tetragonal ordered Hf0.5Ti0.5O2 in #109 was studied in DFT (r2SCAN), where its number of electrons in occupied 5d states per Hf atom equals 1.6, its VBM-referenced center of mass of the occupied Hf 5d partial DOS equals -3.59 eV, its number of electrons in occupied 3d states per Ti atom equals 1.9, its VBM-referenced center of mass of the occupied Ti 3d partial DOS equals -3.42 eV, its number of electrons in occupied 2p states per O atom equals 4.9 and its VBM-referenced center of mass of the occupied O 2p partial DOS equals -2.56 eV.
orthorhombic InSn2S4 in #65 was studied in DFT (r2SCAN), where its number of electrons in occupied 3p states per S atom equals 4.6 and its S 3p-band center vs. EF (occupied states) equals -3.28 eV.
triclinic TiCl3 in #2 was studied in r2SCAN+U+rVV10, where its number of electrons in occupied 3d states per Ti atom equals 2.4, its VBM-referenced center of mass of the occupied Ti 3d partial DOS equals -2.57 eV, its number of electrons in occupied 3p states per Cl atom equals 5.4 and its VBM-referenced center of mass of the occupied Cl 3p partial DOS equals -3.26 eV.
orthorhombic Ga2SnTe4 in #66 was studied in r2SCAN+rVV10, where its number of electrons in occupied 4s states per Ga atom equals 1.2, its VBM-referenced center of mass of the occupied Ga 4s partial DOS equals -6.59 eV, its number of electrons in occupied 4p states per Ga atom equals 1.9, its number of electrons in occupied 5s states per Sn atom equals 1.9, its VBM-referenced center of mass of the occupied Sn 5s partial DOS equals -5.89 eV and its number of electrons in occupied 5p states per Sn atom equals 1.8.
tetragonal La2RuRh3As4 in #115 was studied in DFT (r2SCAN), where its number of electrons in occupied 4d states per Rh atom equals 8.3, its Rh 4d-band center vs. EF (occupied states) equals -3.04 eV, its number of electrons in occupied 4s states per As atom equals 1.5, its As 4s-band center vs. EF (occupied states) equals -11.97 eV, its number of electrons in occupied 4p states per As atom equals 3.4 and its As 4p-band center vs. EF (occupied states) equals -4.34 eV.
Within DFT (r2SCAN), hexagonal V2CuAl3 in #194 is found to have a number of electrons in occupied 3d states per V atom of 3.9, a VBM-referenced center of mass of the occupied V 3d partial DOS of -1.42 eV, a number of electrons in occupied 3d states per Cu atom of 9.7, a VBM-referenced center of mass of the occupied Cu 3d partial DOS of -4.08 eV, a number of electrons in occupied 3p states per Al atom of 2.6 and a VBM-referenced center of mass of the occupied Al 3p partial DOS of -3.87 eV.
tetragonal Ni5Zn2As in #139 was studied in DFT (r2SCAN), where its number of electrons in occupied 3d states per Ni atom equals 8.9, its Ni 3d-band center vs. EF (occupied states) equals -1.84 eV, its number of electrons in occupied 3d states per Zn atom equals 10, its Zn 3d-band center vs. EF (occupied states) equals -7.51 eV, its number of electrons in occupied 4s states per As atom equals 1.7 and its As 4s-band center vs. EF (occupied states) equals -12.59 eV.
Within DFT (r2SCAN), monoclinic Ba3InAl2O8 in #12 is found to have a number of electrons in occupied 3p states per Al atom of 0.7, a VBM-referenced center of mass of the occupied Al 3p partial DOS of -2.49 eV, a number of electrons in occupied 2p states per O atom of 5.2 and a VBM-referenced center of mass of the occupied O 2p partial DOS of -1.48 eV.
monoclinic K2PbUBr8 in #10 was studied in r2SCAN+U, where its number of electrons in occupied 3p states per K atom equals 6.0, its VBM-referenced center of mass of the occupied K 3p partial DOS equals -12.37 eV, its number of electrons in occupied 6s states per Pb atom equals 2.0, its VBM-referenced center of mass of the occupied Pb 6s partial DOS equals -6.69 eV, its number of electrons in occupied 6p states per Pb atom equals 1.3 and its number of electrons in occupied 6d states per U atom equals 2.2.
Within DFT (r2SCAN), monoclinic La2Co2Zn in #15 is found to have a number of electrons in occupied 5d states per La atom of 2.6, a La 5d-band center vs. EF (occupied states) of -1.99 eV, a number of electrons in occupied 4f states per La atom of 0.2, a La 4f-band center vs. EF (occupied states) of -1.30 eV, a number of electrons in occupied 3d states per Co atom of 7.9 and a Co 3d-band center vs. EF (occupied states) of -1.61 eV.
Within DFT (r2SCAN), monoclinic MnPtCu4 in #12 is found to have a number of electrons in occupied 3d states per Mn atom of 5.5, a Mn 3d-band center vs. EF (occupied states) of -3.28 eV, a number of electrons in occupied 5d states per Pt atom of 9.2, a Pt 5d-band center vs. EF (occupied states) of -3.56 eV, a number of electrons in occupied 3d states per Cu atom of 9.8 and a Cu 3d-band center vs. EF (occupied states) of -3.04 eV.
tetragonal LaCu2Al4Si in #129 was studied in DFT (r2SCAN), where its number of electrons in occupied 5d states per La atom equals 2.4, its La 5d-band center vs. EF (occupied states) equals -2.80 eV, its number of electrons in occupied 4f states per La atom equals 0.2, its La 4f-band center vs. EF (occupied states) equals -1.92 eV, its number of electrons in occupied 3d states per Cu atom equals 9.7 and its Cu 3d-band center vs. EF (occupied states) equals -4.24 eV.
Within DFT (r2SCAN), tetragonal RbK2IF8 in #119 is found to have a number of electrons in occupied 2p states per F atom of 5.6 and a VBM-referenced center of mass of the occupied F 2p partial DOS of -2.11 eV.
Within DFT (r2SCAN), orthorhombic ordered Zr0.5Ti0.5Co in #63 is found to have a number of electrons in occupied 4d states per Zr atom of 3.3, a Zr 4d-band center vs. EF (occupied states) of -2.56 eV, a number of electrons in occupied 3d states per Ti atom of 2.9, a Ti 3d-band center vs. EF (occupied states) of -2.18 eV, a number of electrons in occupied 3d states per Co atom of 7.8 and a Co 3d-band center vs. EF (occupied states) of -2.54 eV.
Within DFT (r2SCAN), monoclinic La6AgIn3 in #11 is found to have a number of electrons in occupied 5d states per La atom of 2.2, a La 5d-band center vs. EF (occupied states) of -1.41 eV, a number of electrons in occupied 4f states per La atom of 0.1, a La 4f-band center vs. EF (occupied states) of -0.89 eV, a number of electrons in occupied 4d states per Ag atom of 9.7 and an Ag 4d-band center vs. EF (occupied states) of -4.91 eV.
trigonal RbSnSbI6 in #149 was studied in r2SCAN+rVV10, where its number of electrons in occupied 4p states per Rb atom equals 6.0, its VBM-referenced center of mass of the occupied Rb 4p partial DOS equals -10.45 eV, its number of electrons in occupied 5s states per Sn atom equals 2.0, its VBM-referenced center of mass of the occupied Sn 5s partial DOS equals -5.06 eV, its number of electrons in occupied 5p states per Sn atom equals 1.7 and its number of electrons in occupied 5s states per Sb atom equals 2.0.